formula; space group; system; functional; remark; substitution energy [eV]
YPt2B (yttrium platinum boride); P3212; Co substitutional on Pt, 1 of 18 replaced; hybrid DFT (HSE06); doubtful: it includes the strain energy of another functional's geometry; 2.39
intermetallic CoPtPdCu; P4mm; Ni substitutional on Co, 1 of 8 replaced; DFT (PBEsol); -; 0.02
Cr3Si-type Mo3Al; -; Sn substitutional on Mo, 1 of 24 replaced; r2SCAN+SOC; doubtful: it includes the strain energy of another functional's geometry; 2.35
β-K2SO4-type dibarium silicate; -; Ga substitutional on Si, 1 of 4 replaced; hybrid DFT (HSE06); doubtful: it includes the strain energy of another functional's geometry; 6.74